Simulation summary

| Compound | Space group | System | experimental value | Theory | Remark | Result |
|---|---|---|---|---|---|---|
| CsI2Br | Pnma | (001) surface, 4.8 Å film | - | DFT (r2SCAN) | - | ionization energy 6.3 eV |
| orthorhombic Hf3Pd2NiGaAl2 | Amm2 | - | - | PET-OMat-S (machine-learned potential) | - | lowest optical phonon at the zone centre (negative if imaginary) 90.80 cm⁻¹ |
| rhombohedral KNa2ScI6 | R3 | V_I^0 (site 1 of 2), 30 atoms per supercell | - | DFT (r2SCAN) | - | mean outward shift of the defect site's first shell of neighbours 0.696 Å; largest shift of a host atom 2.663 Å |
| orthorhombic scandium sesquiselenide | Fddd | - | band gap = 2.13 eV | HISS | - | calculated band gap 1.9 eV |
| triclinic Hf3Ta3NbC7 | P1 | Nb_Hf^0 (site 1 of 3), 28 atoms per supercell | - | DFT (PBEsol) | doubtful: it relaxed to a cell whose proportions differ from the given one's by over 8% | density of states within about 0.4 eV of the Fermi level 0.289 states/eV per atom |
| cubic CrRh3 | Pm-3m | - | - | LDA (VWN) | - | density of states within about 0.2 eV of the Fermi level 0.972 states/eV per atom; mean Fermi velocity 4.707 10⁵ m/s; spin polarisation near the Fermi level 39.53 %; largest spin moment on one atom 1.588 μB |
| 1T-titanium disulphide | - | 2D slab, 3 monolayers | - | DFT-LDA | doubtful | work function 6.1 eV |
| monoclinic Sc6SiSe3S2(010) | C2/m | slab thickness = 5.6 Å | - | hybrid DFT (HSE06) | doubtful: it includes the strain energy of another functional's geometry | surface energy 1.0 J/m2 |